DFT results

Within a collision-limit estimate on r²SCAN-D4//PBE0-D3(BJ), the gas-phase reaction Ru(thd)2(CO)2 → Ru(thd)(CO)2 + thd (thd: 2,2,6,6-tetramethyl-3,5-heptanedionato) (remark: not checked against measurements) is found to have a log10 of the upper limit to the high-pressure-limit rate constant (s⁻¹) at 200 °C of -14.1, a log10 of the upper limit to the high-pressure-limit rate constant (s⁻¹) at 300 °C of -7.7 and a log10 of the upper limit to the high-pressure-limit rate constant (s⁻¹) at 400 °C of -3.2.
the gas-phase reaction SeMe2 → SeMe + Me was studied in a collision-limit estimate on CCSD(T)//PBE0-D3(BJ) (remark: not checked against measurements), where its log10 of the upper limit to the high-pressure-limit rate constant (s⁻¹) at 200 °C equals -10.8, its log10 of the upper limit to the high-pressure-limit rate constant (s⁻¹) at 300 °C equals -5.8 and its log10 of the upper limit to the high-pressure-limit rate constant (s⁻¹) at 400 °C equals -2.3.
Within a collision-limit estimate on ωB97M-V//PBE0-D3(BJ), the gas-phase reaction NbCl4(NiPr2) → NbCl4 + NiPr2 (remark: not checked against measurements; unsure, as CCSD(T) disagrees) is found to have a log10 of the upper limit to the high-pressure-limit rate constant (s⁻¹) at 200 °C of -5.4, a log10 of the upper limit to the high-pressure-limit rate constant (s⁻¹) at 300 °C of -0.9 and a log10 of the upper limit to the high-pressure-limit rate constant (s⁻¹) at 400 °C of 2.2.
the gas-phase reaction Mg(iPr)Cl → MgCl + iPr was studied in a collision-limit estimate on ωB97M(2)//PBE0-D3(BJ) (remark: not checked against measurements), where its log10 of the upper limit to the high-pressure-limit rate constant (s⁻¹) at 200 °C equals -4.7, its log10 of the upper limit to the high-pressure-limit rate constant (s⁻¹) at 300 °C equals -0.7 and its log10 of the upper limit to the high-pressure-limit rate constant (s⁻¹) at 400 °C equals 2.1.
Within a collision-limit estimate on ωB97M-V//PBE0-D3(BJ), the gas-phase reaction IrCp(CO)(N2) → IrCp(CO) + N2 (remark: not checked against measurements; a ground state's spin is unsure) is found to have a log10 of the upper limit to the high-pressure-limit rate constant (s⁻¹) at 200 °C of 5.0, a log10 of the upper limit to the high-pressure-limit rate constant (s⁻¹) at 300 °C of 7.2 and a log10 of the upper limit to the high-pressure-limit rate constant (s⁻¹) at 400 °C of 8.8.
Within a collision-limit estimate on r²SCAN-D4//PBE0-D3(BJ), the gas-phase reaction W(CO)5(PF3) → W(CO)4(PF3) + CO (remark: not checked against measurements) is found to have a log10 of the upper limit to the high-pressure-limit rate constant (s⁻¹) at 200 °C of -5.1, a log10 of the upper limit to the high-pressure-limit rate constant (s⁻¹) at 300 °C of -1.1 and a log10 of the upper limit to the high-pressure-limit rate constant (s⁻¹) at 400 °C of 1.6.
the gas-phase reaction [LiCl]2 → 2 LiCl was studied in a collision-limit estimate on ωB97M(2)//PBE0-D3(BJ) (remark: not checked against measurements), where its log10 of the upper limit to the high-pressure-limit rate constant (s⁻¹) at 200 °C equals -6.5, its log10 of the upper limit to the high-pressure-limit rate constant (s⁻¹) at 300 °C equals -2.6 and its log10 of the upper limit to the high-pressure-limit rate constant (s⁻¹) at 400 °C equals 0.2.
the gas-phase reaction LaCl2(OEt) → LaCl2 + OEt was studied in a collision-limit estimate on ωB97M-V//PBE0-D3(BJ) (remark: not checked against measurements), where its log10 of the upper limit to the high-pressure-limit rate constant (s⁻¹) at 200 °C equals -35.6, its log10 of the upper limit to the high-pressure-limit rate constant (s⁻¹) at 300 °C equals -26.1 and its log10 of the upper limit to the high-pressure-limit rate constant (s⁻¹) at 400 °C equals -19.4.
Within a collision-limit estimate on r²SCAN-D4//PBE0-D3(BJ), the gas-phase reaction V(NtBu)(NH2)3 → V(NtBu)(NH2)2 + NH2 (remark: not checked against measurements) is found to have a log10 of the upper limit to the high-pressure-limit rate constant (s⁻¹) at 200 °C of -16.0, a log10 of the upper limit to the high-pressure-limit rate constant (s⁻¹) at 300 °C of -9.9 and a log10 of the upper limit to the high-pressure-limit rate constant (s⁻¹) at 400 °C of -5.6.
the gas-phase reaction AlMe2(OAc) → AlMe2 + OAc was studied in a collision-limit estimate on ωB97M-V//PBE0-D3(BJ) (remark: not checked against measurements), where its log10 of the upper limit to the high-pressure-limit rate constant (s⁻¹) at 200 °C equals -46.4, its log10 of the upper limit to the high-pressure-limit rate constant (s⁻¹) at 300 °C equals -34.9 and its log10 of the upper limit to the high-pressure-limit rate constant (s⁻¹) at 400 °C equals -26.8.
Within a collision-limit estimate on ωB97M-V//PBE0-D3(BJ), the gas-phase reaction Ti(vinyl)4 → Ti(vinyl)3 + vinyl (remark: not checked against measurements) is found to have a log10 of the upper limit to the high-pressure-limit rate constant (s⁻¹) at 200 °C of -8.9, a log10 of the upper limit to the high-pressure-limit rate constant (s⁻¹) at 300 °C of -4.1 and a log10 of the upper limit to the high-pressure-limit rate constant (s⁻¹) at 400 °C of -0.7.
Within a collision-limit estimate on ωB97M-V//PBE0-D3(BJ), the gas-phase reaction InMe3(SMe2) → InMe3 + Me2S (remark: not checked against measurements) is found to have a log10 of the upper limit to the high-pressure-limit rate constant (s⁻¹) at 200 °C of 11.7 and a log10 of the upper limit to the high-pressure-limit rate constant (s⁻¹) at 300 °C of 12.7.
the gas-phase reaction AlMe2(OEt) → AlMe2 + OEt was studied in a collision-limit estimate on ωB97M(2)//PBE0-D3(BJ) (remark: not checked against measurements), where its log10 of the upper limit to the high-pressure-limit rate constant (s⁻¹) at 200 °C equals -35.2, its log10 of the upper limit to the high-pressure-limit rate constant (s⁻¹) at 300 °C equals -25.7 and its log10 of the upper limit to the high-pressure-limit rate constant (s⁻¹) at 400 °C equals -19.0.
the gas-phase reaction ZnCl(OMe) → Zn(OMe) + Cl was studied in a collision-limit estimate on ωB97M(2)//PBE0-D3(BJ) (remark: not checked against measurements), where its log10 of the upper limit to the high-pressure-limit rate constant (s⁻¹) at 200 °C equals -31.1, its log10 of the upper limit to the high-pressure-limit rate constant (s⁻¹) at 300 °C equals -22.7 and its log10 of the upper limit to the high-pressure-limit rate constant (s⁻¹) at 400 °C equals -16.9.
the gas-phase reaction ZnCpCl → ZnCl + Cp was studied in a collision-limit estimate on PBE0-D3(BJ) (remark: not checked against measurements), where its log10 of the upper limit to the high-pressure-limit rate constant (s⁻¹) at 200 °C equals -10.6, its log10 of the upper limit to the high-pressure-limit rate constant (s⁻¹) at 300 °C equals -5.4 and its log10 of the upper limit to the high-pressure-limit rate constant (s⁻¹) at 400 °C equals -1.7.
Within a collision-limit estimate on ωB97M-V//PBE0-D3(BJ), the gas-phase reaction Sb(OH)3 → Sb(OH)2 + OH (remark: not checked against measurements) is found to have a log10 of the upper limit to the high-pressure-limit rate constant (s⁻¹) at 200 °C of -23.4, a log10 of the upper limit to the high-pressure-limit rate constant (s⁻¹) at 300 °C of -16.2 and a log10 of the upper limit to the high-pressure-limit rate constant (s⁻¹) at 400 °C of -11.2.
Within a collision-limit estimate on PBE0-D3(BJ), the gas-phase reaction Hf(NCO)(NMe2)3 → Hf(NMe2)3 + NCO (remark: not checked against measurements) is found to have a log10 of the upper limit to the high-pressure-limit rate constant (s⁻¹) at 200 °C of -40.9, a log10 of the upper limit to the high-pressure-limit rate constant (s⁻¹) at 300 °C of -30.5 and a log10 of the upper limit to the high-pressure-limit rate constant (s⁻¹) at 400 °C of -23.1.
the gas-phase reaction SnMe(OMe)3 → Sn(OMe)3 + Me was studied in a collision-limit estimate on ωB97M-V//PBE0-D3(BJ) (remark: not checked against measurements), where its log10 of the upper limit to the high-pressure-limit rate constant (s⁻¹) at 200 °C equals -13.1, its log10 of the upper limit to the high-pressure-limit rate constant (s⁻¹) at 300 °C equals -7.5 and its log10 of the upper limit to the high-pressure-limit rate constant (s⁻¹) at 400 °C equals -3.7.
Within a collision-limit estimate on r²SCAN-D4//PBE0-D3(BJ), the gas-phase reaction Mo(NEtMe)6 → Mo(NEtMe)5 + NEtMe (remark: not checked against measurements; the functionals disagree widely) is found to have a log10 of the upper limit to the high-pressure-limit rate constant (s⁻¹) at 200 °C of 5.8, a log10 of the upper limit to the high-pressure-limit rate constant (s⁻¹) at 300 °C of 8.7 and a log10 of the upper limit to the high-pressure-limit rate constant (s⁻¹) at 400 °C of 10.6.
Within a collision-limit estimate on PBE0-D3(BJ), the gas-phase reaction Ni(allyl)2 → Ni(allyl) + allyl (remark: not checked against measurements) is found to have a log10 of the upper limit to the high-pressure-limit rate constant (s⁻¹) at 200 °C of -14.9, a log10 of the upper limit to the high-pressure-limit rate constant (s⁻¹) at 300 °C of -8.7 and a log10 of the upper limit to the high-pressure-limit rate constant (s⁻¹) at 400 °C of -4.5.
Within a collision-limit estimate on CCSD(T)//PBE0-D3(BJ), the gas-phase reaction AuCl(PH3) → AuCl + PH3 (remark: not checked against measurements) is found to have a log10 of the upper limit to the high-pressure-limit rate constant (s⁻¹) at 200 °C of -7.9, a log10 of the upper limit to the high-pressure-limit rate constant (s⁻¹) at 300 °C of -3.5 and a log10 of the upper limit to the high-pressure-limit rate constant (s⁻¹) at 400 °C of -0.4.
Within a collision-limit estimate on PBE0-D3(BJ), the gas-phase reaction [GaMe]2 → 2 GaMe (remark: not checked against measurements) is found to have a log10 of the upper limit to the high-pressure-limit rate constant (s⁻¹) at 200 °C of 11.7, a log10 of the upper limit to the high-pressure-limit rate constant (s⁻¹) at 300 °C of 12.5 and a log10 of the upper limit to the high-pressure-limit rate constant (s⁻¹) at 400 °C of 13.0.
Within a collision-limit estimate on ωB97M-V//PBE0-D3(BJ), the gas-phase reaction Ti(tBu)Cl3 → TiCl3 + tBu (remark: not checked against measurements; unsure, as CCSD(T) disagrees) is found to have a log10 of the upper limit to the high-pressure-limit rate constant (s⁻¹) at 200 °C of 0.1, a log10 of the upper limit to the high-pressure-limit rate constant (s⁻¹) at 300 °C of 3.5 and a log10 of the upper limit to the high-pressure-limit rate constant (s⁻¹) at 400 °C of 5.9.
the gas-phase reaction [In(vinyl)3]2 → 2 In(vinyl)3 was studied in a collision-limit estimate on ωB97M-V//PBE0-D3(BJ) (remark: not checked against measurements), where its log10 of the upper limit to the high-pressure-limit rate constant (s⁻¹) at 200 °C equals 10.0, its log10 of the upper limit to the high-pressure-limit rate constant (s⁻¹) at 300 °C equals 11.5 and its log10 of the upper limit to the high-pressure-limit rate constant (s⁻¹) at 400 °C equals 12.6.
Within a collision-limit estimate on r²SCAN-D4//PBE0-D3(BJ), the gas-phase reaction SnF2(OH)2 → SnF(OH)2 + F (remark: not checked against measurements) is found to have a log10 of the upper limit to the high-pressure-limit rate constant (s⁻¹) at 200 °C of -32.6, a log10 of the upper limit to the high-pressure-limit rate constant (s⁻¹) at 300 °C of -24.0 and a log10 of the upper limit to the high-pressure-limit rate constant (s⁻¹) at 400 °C of -17.9.
the gas-phase reaction Cu(NEt2) → Cu + NEt2 was studied in a collision-limit estimate on r²SCAN-D4//PBE0-D3(BJ) (remark: not checked against measurements), where its log10 of the upper limit to the high-pressure-limit rate constant (s⁻¹) at 200 °C equals -5.4, its log10 of the upper limit to the high-pressure-limit rate constant (s⁻¹) at 300 °C equals -1.6 and its log10 of the upper limit to the high-pressure-limit rate constant (s⁻¹) at 400 °C equals 1.1.
the gas-phase reaction V(tBu)Cl3 → VCl3 + tBu was studied in a collision-limit estimate on PBE0-D3(BJ) (remark: not checked against measurements), where its log10 of the upper limit to the high-pressure-limit rate constant (s⁻¹) at 200 °C equals 3.4, its log10 of the upper limit to the high-pressure-limit rate constant (s⁻¹) at 300 °C equals 6.3 and its log10 of the upper limit to the high-pressure-limit rate constant (s⁻¹) at 400 °C equals 8.2.
Within a collision-limit estimate on ωB97M(2)//PBE0-D3(BJ), the gas-phase reaction FeCpEt(CO)2 → FeCp(CO)2 + Et (remark: not checked against measurements; far from the other functionals) is found to have a log10 of the upper limit to the high-pressure-limit rate constant (s⁻¹) at 200 °C of -5.7, a log10 of the upper limit to the high-pressure-limit rate constant (s⁻¹) at 300 °C of -1.2 and a log10 of the upper limit to the high-pressure-limit rate constant (s⁻¹) at 400 °C of 2.0.
the gas-phase reaction Re(CO)5 → Re(CO)4 + CO was studied in a collision-limit estimate on PBE0-D3(BJ) (remark: not checked against measurements), where its log10 of the upper limit to the high-pressure-limit rate constant (s⁻¹) at 200 °C equals -5.8, its log10 of the upper limit to the high-pressure-limit rate constant (s⁻¹) at 300 °C equals -1.6 and its log10 of the upper limit to the high-pressure-limit rate constant (s⁻¹) at 400 °C equals 1.4.
the gas-phase reaction InH2(iPr) → InH2 + iPr was studied in a collision-limit estimate on ωB97M-V//PBE0-D3(BJ) (remark: not checked against measurements), where its log10 of the upper limit to the high-pressure-limit rate constant (s⁻¹) at 200 °C equals -6.7, its log10 of the upper limit to the high-pressure-limit rate constant (s⁻¹) at 300 °C equals -2.4 and its log10 of the upper limit to the high-pressure-limit rate constant (s⁻¹) at 400 °C equals 0.7.
the gas-phase reaction V(nPr)4 → V(nPr)3 + nPr was studied in a collision-limit estimate on PBE0-D3(BJ) (remark: not checked against measurements), where its log10 of the upper limit to the high-pressure-limit rate constant (s⁻¹) at 200 °C equals -0.4, its log10 of the upper limit to the high-pressure-limit rate constant (s⁻¹) at 300 °C equals 3.2 and its log10 of the upper limit to the high-pressure-limit rate constant (s⁻¹) at 400 °C equals 5.7.
the gas-phase reaction Zr(NMe2)3(OMe) → Zr(NMe2)2(OMe) + NMe2 was studied in a collision-limit estimate on ωB97M(2)//PBE0-D3(BJ) (remark: not checked against measurements), where its log10 of the upper limit to the high-pressure-limit rate constant (s⁻¹) at 200 °C equals -20.7, its log10 of the upper limit to the high-pressure-limit rate constant (s⁻¹) at 300 °C equals -13.6 and its log10 of the upper limit to the high-pressure-limit rate constant (s⁻¹) at 400 °C equals -8.7.